Simulation summary

- hollandite-type KV$_4$O$_8$, double counting: following, bands: r2scan, kelvin: 600: r2SCAN+DMFT at 600 K, paramagnetic, with an assumed rate for phonons resistivity at 600 K by DMFT 724 μΩ cm
- CaCoGe (calcium cobalt germanide) (P4/nmm): r2SCAN largest atomic moment 1.30 μB, magnetisation 0.00 T, size of the spin polarisation at Fermi level 0.00 %, lead of parallel spins over the best other order -52 meV per magnetic atom
- FeAlV$_2$O$_8$ (iron aluminum vanadium oxide) (P$\bar{1}$): r2SCAN+U bulk modulus 160 GPa
- Be2Si2C3 (P42/nmc): HSE06 computed least direct gap 1.75 eV
- LiCu3Ti2O6 (C2/m): r2SCAN+U volume 11 Å³ per atom
- thulium silver telluride TmAgTe2 (#156): r2SCAN+rVV10 shear modulus 13 GPa, Young's modulus 36 GPa
- BaGa2SnO6 (C2/m): HSE06 magnetic moment 0.0 μB per atom
- LiGa$_3$SnP$_4$ (lithium gallium tin phosphide) (P3m1), (10$\bar{1}$0) facet: r2SCAN+rVV10 (remark: may be polar) surface energy 1.1 J/m²
- intermetallic Ta$_4$NiAl (I422): r2SCAN shear modulus 61 GPa, Young's modulus 167 GPa
- orthorhombic BeSiN2 (Pna21), (120) surface: r2SCAN+rVV10 surface energy 2.8 J/m²
- NaI (P63/mmc): r2SCAN electronic permittivity by r2SCAN 2.66; vs experiment: NaI (NaCl type, Fm-3m): electronic permittivity 2.91
- Cu2MgO4 (I41/amd): HSE06 lattice thermal conductivity in its best direction at 300 K by the Boltzmann equation in HSE06 47.51 W/(m K)
- BiMnSnO5 (Pbam): r2SCAN+U computed least direct gap 1.87 eV, computed band gap with spin-orbit coupling 1.69 eV
- Nb$_4$MoBe$_2$Si (niobium molybdenum beryllium silicide) (I4/mcm): PBEsol phonon-limited resistivity at 300 K 58 μΩ cm
- MgAuSeI (Pmc21): HSEsol static dielectric constant 6
- SrAcGaTiO6 (P21/m), (111) surface: r2SCAN ionization energy 5.8 eV
- BaBeSi (P4/nmm): r2SCAN, with independent particles film's extinction coefficient k at 365 nm 2.62, film's refractive index n at 365 nm 2.71
- CaLuCuZn$_3$As$_4$ (P3m1), (0001) facet: r2SCAN surface energy 0.5 J/m²
- LiTiRhSi (lithium titanium rhodium silicide) (F$\bar{4}$3m), temperature: 900, bands: hse06, carriers: holes, doping: 19: phonons at Γ and the response to a field (r2SCAN) static permittivity, as AMSET was given it 29.4, polar phonon's effective energy 39 meV
- Pd3Se4 (C2/m), (101) surface: r2SCAN+rVV10 surface energy 0.5 J/m²
- LiVO$_3$ (lithium vanadium oxide) (R3c): r2SCAN (remark: without LO-TO splitting) highest zone-center phonon 917 cm⁻¹
- InAsTe3 (R3m): HSEsol volume 29 Å³ per atom
- Sr$_2$Pr$_3$As$_4$Br (P6$_3$/mmc): r2SCAN+rVV10 density 5.47 g/cm³, energy above competing phases 21 meV/atom
- CsBe$_2$SbF$_8$ (P$\bar{3}$), (10$\bar{1}$0) facet: r2SCAN+rVV10 surface energy 0.2 J/m²